DFT results

Crystal  Symmetry  Case  Functional  Remark  Formation energy per atom [eV/atom]
C4NbTa2V  P-6m2, no. 187  1/1 superlattice  PBE  -  -0.17
Nb2AsP  Cm  -  PBE  -  -0.86
Ge2NiPdPt2Si2  Pm, no. 6  1/1 superlattice  r2SCAN  doubtful: it includes the strain energy of another functional's geometry  -0.48
CaPbCl4  R-3m  1 + 1 superlattice  PBEsol  -  -1.80